Computed values

With RPBE, we obtain for the (0001) facet of Pd$_4$Zn (R$\bar{3}$m, #166) a H adsorption energy (RPBE) of -0.47 eV, a S adsorption energy (RPBE) of -1.546 eV and a RPBE adsorption energy difference E$_{ads}$(H) − E$_{ads}$(S) of 1.08 eV.
Calculations on the (010) facet of K$_3$Tl$_3$Bi$_2$ (Cmcm, #63) with RPBE (remark: relaxed again to a c axis 7% longer than its try's) yield a H adsorption energy (RPBE) of 0.34 eV.